DFT results

According to DD-RSH-CAM, a neutral interstitial Cu atom in rhombohedral K₃InCl₆ (R3̄) (30-atom cell) (remark: doubtful) has a calculated max. energy gap near EF of 3.270 eV.

At the DD-r2SCANH level, a neutral Te vacancy (next to 2 Cd, 1 Hg and 1 Zn) in Cd3HgZn2Te6 (Pm) (24-atom cell) shows a calculated max. energy gap near EF of 1.587 eV and a calculated energy gap between occupied and unoccupied states of 1.587 eV.

At the r2SCAN level, Hg substituting for Cd in Cu2CdSiS4 (I-42m) (1 in 5) shows a calculated max. energy gap near EF of 1.198 eV and a calculated energy gap between occupied and unoccupied states of 1.198 eV. As measured, undoped Cu2CdSiS4 (wurtz-stannite, Pmn21) has a band gap of 2.45 eV (300 K, indirect).

According to B3PW91, trigonal BaInCrF₆ (P3m1) has a calculated max. energy gap near EF of 4.329 eV, a calculated energy gap between occupied and unoccupied states of 4.329 eV and a maximum local spin moment of 2.846 μB.